Q: What does r2SCAN+rVV10 give for a C atom (bonded to 3 H and Zn) of intact adsorbed ZnMe2 on bare a-InGaZnO4 surface (at a coverage of 0.86/nm²) (remark: one small patch, and a learned potential made the glass; at best metastable, as a reacted form is lower)?
A: The carbon–hydrogen bond length is 1.09 Å, the carbon–zinc bond length is 1.93 Å and the z coordinate relative to the highest non-hydrogen atom of the slab without adsorbate is 1.2 Å.